Computed values

DFT (PBEsol) run on BaSrSbI (R3m) finished: frequency of the lowest Γ-point optical mode (negative values denote imaginary frequencies) = 54.39 cm^-1
HSE06 hybrid DFT run on CaZnP (C2/m), ε_[010] = +2%, uniaxial finished: frequency of the lowest Γ-point optical mode (negative values denote imaginary frequencies) = 122.7 cm^-1
r²SCAN+D3(BJ) run on Zr3S5Te (P3m1), under 3 GPa finished: volume = 22.3 Å³/atom
PET-OMat-S+D3(BJ) (machine-learned potential) run on LuScIn2N4 (R-3m) (remark: without LO-TO splitting) finished: highest phonon wavenumber at q = 0 (without LO–TO splitting) = 585 cm^-1
r2SCAN meta-GGA run on Ag2B2SeTe3 (C2), -1.5% biaxial strain in the (001) plane finished: maximum first-shell bond length around boron = 2.321 Å, (001) out-of-plane strain = 1.292 %
PET-OMAD-S (machine-learned potential) run on ZnInGaSnN4 (Pm) finished: frequency of the lowest Γ-point optical mode (negative values denote imaginary frequencies) = 94.39 cm^-1
revTPSS run on strontium carbonate (C2/m) (remark: doubtful: it includes the strain energy of another functional's geometry) finished: formation energy = -2.25 eV per atom; vs observed: SrCO3 (Pnma): formation enthalpy = -1220.1 kJ/mol (298 K)
DFT (PBEsol) run on ZnTiIrGa (F-43m) (remark: without LO-TO splitting) finished: highest phonon wavenumber at q = 0 (without LO–TO splitting) = 256 cm^-1
PBEsol+DMFT run on Zr2CoAl8 (P4/mmm) finished: maximum dynamically screened moment of a d shell in the paramagnetic state = 0.072 μB, maximum equal-time d-shell moment = 1.294 μB, quasiparticle mass renormalization = 1.041
SevenNet-l3i5 (machine-learned potential) run on Cd5SSe3Te (R3m) finished: formation energy = -0.44 eV per atom
DFT-LDA run on Sc2HfIr2 (P-3m1) finished: density of electronic states g(E) within roughly 0.2 eV on either side of the Fermi level = 0.588 states/eV per atom
r2SCAN meta-GGA run on PtPdCuSn (I-4m2) finished: lattice parameter along the a axis = 4.050 Å, length of lattice vector c = 7.516 Å, crystal density = 13.03 g/cm³, average distance from each atom to its closest neighbor = 2.762 Å